When a neutral Ag vacancy defect in orthorhombic Y5Pd2Ag (space group Fmmm, No. 69) (32-atom cell, from the pure elements) is calculated with PET-OMAD-S (machine-learned potential), the formation energy is 1.61 eV.
We ran LDA on a neutral Al vacancy defect (site 3 of 4) in trigonal CaMg3Al8 (space group P3m1, No. 156) (36-atom cell, from the pure elements) (remark: doubtful: it includes the strain energy of another functional's geometry) and found that its formation energy is 0.80 eV.
We ran r²SCAN on a neutral Co-on-Zr antisite defect (next to 8 Co and 6 Zr) in tetragonal Zr3Co2Zn (space group P4/mmm, No. 123) (24-atom cell, from the pure elements) (remark: doubtful: the cells may be in different spin or electronic states, so their differences needn't come from the stated change) and found that its formation energy is -1.39 eV.
When a neutral Mo-on-Al antisite defect (next to 7 Al, 3 Cu and 2 Mo) in monoclinic TaMoCuAl8 (space group Cm, No. 8) (33-atom cell, from the pure elements) is calculated with PET-OMat-S (machine-learned potential), the formation energy is 0.72 eV.
We ran LDA on a neutral Bi vacancy (site 1 of 2) in InBi4Te7 (space group P-3m1) (36-atom cell, from the pure elements) (remark: doubtful: it includes the strain energy of another functional's geometry) and found that its formation energy is 1.26 eV.
We ran r²SCAN on a neutral Zn vacancy defect (next to 1 Ta, 5 Zn and 8 Zr) in tetragonal Zr5TaZn4 (space group P4/mmm, No. 123) (40-atom cell, from the pure elements) and found that its formation energy is 1.76 eV.
We ran PBEsol on a neutral Al vacancy defect in tetragonal Ni9AlGe2 (space group P4/mmm, No. 123) (48-atom cell, from the pure elements) and found that its formation energy is 4.11 eV.
When a neutral Br vacancy defect in rock-salt AgBr (space group Fm-3m, No. 225) (32-atom cell, Br-rich) is calculated with PET-OMat-S (machine-learned potential), the formation energy is 1.44 eV.
We ran PBEsol on a neutral B-on-Fe antisite defect (14-fold site) in orthorhombic Fe12B5Si (space group Immm, No. 71) (36-atom cell, from the pure elements) and found that its formation energy is 1.99 eV.
We ran MACE-MPA-0 (machine-learned potential) on a neutral Pd vacancy defect (site 2 of 5) in tetragonal ScPd14Ag (space group P4/mmm, No. 123) (32-atom cell, from the pure elements) and found that its formation energy is 1.00 eV.
When a neutral P vacancy defect (site 4 of 4) in trigonal Ga6P4AsSb (space group P3m1, No. 156) (36-atom cell, from the pure elements) is calculated with MACE-MPA-0 (machine-learned potential), the formation energy is 2.86 eV.
We ran PET-MAD-S 1.6 (machine-learned potential) on a neutral Ti-on-Ru antisite defect in orthorhombic Ti2Ru (space group Cmcm, No. 63) (36-atom cell, Ti-rich) and found that its formation energy is 0.25 eV.
When a neutral Ni vacancy defect (site 3 of 3) in tetragonal Ni3Si (space group I4/mmm, No. 139) (32-atom cell, Ni-rich) is calculated with MACE-MPA-0 (machine-learned potential), the formation energy is 1.05 eV.
We ran PET-MAD-S 1.6 (machine-learned potential) on a neutral La-on-In antisite defect in trigonal LaRhIn (space group P31m, No. 157) (27-atom cell, from the pure elements) and found that its formation energy is 0.51 eV.
We ran PBEsol on a neutral Ti vacancy defect (site 1 of 3) in tetragonal TiCu2Al (space group P4mm, No. 99) (48-atom cell, from the pure elements) and found that its formation energy is 1.78 eV.
When a neutral Y vacancy in Y3NiAl3Ge2 (space group P31m) (27-atom cell, from the pure elements) is calculated with PBEsol, the formation energy is 3.20 eV.
When a neutral Ca vacancy defect (next to 2 Ca and 6 In) in rhombohedral Ca4In3 (space group R-3, No. 148) (28-atom cell, In-rich) is calculated with r2SCAN+SOC (remark: doubtful: it includes the strain energy of another functional's geometry), the formation energy is -0.27 eV.
When a neutral O vacancy (site 4 of 5) in Fe9O10 (space group P-1) (38-atom cell, Fe-rich) is calculated with r²SCAN (remark: not the ground state), the formation energy is 0.71 eV.
When a neutral Ga vacancy in LaHfAu2Ga2 (space group Amm2) (24-atom cell, from the pure elements) is calculated with r²SCAN, the formation energy is 2.09 eV.
When a neutral Si interstitial in orthorhombic Sn3Ge3Si (space group Imm2, No. 44) (28-atom cell, from the pure elements) is calculated with PBEsol, the formation energy is 1.73 eV.
We ran r²SCAN on a neutral C interstitial in trigonal HfZrCSb (space group P-3m1, No. 164) (32-atom cell, from the pure elements) and found that its formation energy is 1.97 eV.
When a neutral C vacancy defect in hexagonal Y4SnC2Bi (space group P-6m2, No. 187) (32-atom cell, from the pure elements) is calculated with r2SCAN+D3(BJ), the formation energy is 1.86 eV.
When a neutral Se-on-S antisite defect (site 2 of 4) in monoclinic Zn2SSe (space group Cm, No. 8) (32-atom cell, from the pure elements) is calculated with PET-OMAD-S (machine-learned potential), the formation energy is 0.30 eV.
We ran r²SCAN on a neutral Ni vacancy (site 1 of 5) in FeNi14Si (space group P4/mmm) (32-atom cell, from the pure elements) and found that its formation energy is 1.44 eV.